{"formula": "MnCo4Ga5", "sg": "P4/mmm", "case": "(110)-oriented surface, 4.0 Å slab", "xc": "PBEsol", "mean nearest-neighbour distance [Å]": 2.464, "film thickness (nucleus to nucleus) [Å]": 2.725, "shortest interatomic distance [Å]": 2.432}
{"formula": "Au3Cu", "sg": "P63/mmc", "case": "(10-11)-oriented surface, 10.1 Å slab", "xc": "r²SCAN", "mean nearest-neighbour distance [Å]": 2.685, "film thickness (nucleus to nucleus) [Å]": 9.116, "shortest interatomic distance [Å]": 2.563}
{"formula": "Mn2AlO6", "sg": "P-31m", "case": "(10-10)-oriented surface, 8.1 Å slab", "xc": "r²SCAN", "mean nearest-neighbour distance [Å]": 1.788, "film thickness (nucleus to nucleus) [Å]": 7.044, "shortest interatomic distance [Å]": 1.741}
{"formula": "K2CuNbSe4", "sg": "Fddd", "case": "(100)-oriented surface, 5.7 Å slab", "xc": "r²SCAN", "mean nearest-neighbour distance [Å]": 2.605, "film thickness (nucleus to nucleus) [Å]": 6.372, "shortest interatomic distance [Å]": 2.282}